Calculations on Ga_Sc in AlB2-type scandium diboride (with 12.5% gallium) with r²SCAN yield an a-axis lattice constant of 3.121 Å, a lattice constant c of 3.521 Å, a ⟨d⟩ from the doped site to its 12 NNs of 2.536 Å and a relative variation of the volume per atom of -1.461 %.
With r²SCAN, we obtain for Cu substituting for Ge in L12 Ni3Ge (Pm-3m) (1 in 8) an a-axis lattice constant of 3.530 Å, a ⟨d⟩ from the doped site to its 12 NNs of 2.497 Å and a relative variation of the volume per atom of -0.246 %.
Calculations on Ru_Rh in Rh2AgSn4 (R-3m) (1 in every 8 substituted) with r²SCAN yield an a-axis lattice constant of 4.270 Å, a lattice constant c of 28.19 Å, a ⟨d⟩ from the doped site to its 8 NNs of 2.719 Å and a relative variation of the volume per atom of 0.012 %.
Calculations on YPt5As (P4/mmm) with r²SCAN yield an a-axis lattice constant of 4.075 Å and a lattice constant c of 7.174 Å.
Calculations on As_S (site 3 of 4) in ordered Hg0.25Zn0.75S (Pm) (1 in every 16 substituted) with r²SCAN yield an a-axis lattice constant of 6.450 Å, a lattice parameter b of 3.871 Å, a lattice constant c of 6.789 Å, a ⟨d⟩ from the doped site to its 4 NNs of 2.401 Å and a relative variation of the volume per atom of 0.726 %.
With r²SCAN, we obtain for Bi_V in Rb2VAs2 (Ibam) (1 in every 6 substituted) an a-axis lattice constant of 7.475 Å, a lattice parameter b of 13.86 Å, a lattice constant c of 6.558 Å, a ⟨d⟩ from the doped site to its 4 NNs of 2.823 Å and a relative variation of the volume per atom of 3.500 %.
With GGA-PBEsol, we obtain for Eu_La in rhombohedral lanthanum aluminate (1 in every 8 substituted) an a-axis lattice constant of 5.346 Å, a lattice constant c of 13.02 Å, a ⟨d⟩ from the doped site to its 12 NNs of 2.658 Å and a relative variation of the volume per atom of -0.487 %.
With r²SCAN, we obtain for VMoPtNi (Pmmm) an a-axis lattice constant of 3.609 Å, a lattice parameter b of 3.765 Å and a lattice constant c of 3.955 Å.
Calculations on Ta4Nb5 (P-3m1) with r²SCAN yield an a-axis lattice constant of 4.678 Å and a lattice constant c of 8.557 Å.
Calculations on Hf_Cu in chalcopyrite CuBSe2 (I-42d) (1 in every 8 substituted) with r²SCAN yield an a-axis lattice constant of 5.349 Å, a lattice constant c of 9.707 Å, a ⟨d⟩ from the doped site to its 4 NNs of 2.512 Å and a relative variation of the volume per atom of 2.674 %.
Calculations on Cr2Rh2C (R-3m) with GGA-PBEsol yield an a-axis lattice constant of 2.709 Å, a lattice constant c of 25.92 Å, a theoretical density of 9.728 g/cc, a mean distance to the closest neighbouring atom of 2.187 Å and a minimum atomic pair distance r_min of 1.937 Å.
Calculations on a (110)-oriented slab of MgZrPd2 (with a thickness of about 9 Å) with GGA-PBEsol yield an a-axis lattice constant of 4.578 Å, a lattice parameter b of 6.475 Å, a mean distance to the closest neighbouring atom of 2.706 Å and a thickness between the outermost atoms of 7.100 Å.